Computed values

- Zn-doped Σ3 (112)[1$\bar{1}$0] symmetric tilt grain boundary in bcc Mo, most stable site, one solute atom per 0.73 nm²: r2SCAN r$_{min}$(Zn–Mo) measured from the solute 2.69 Å, q$_{Bader}$ of the Zn solute -0.20 e, volume of the Voronoi polyhedron around the Zn solute 15.9 Å3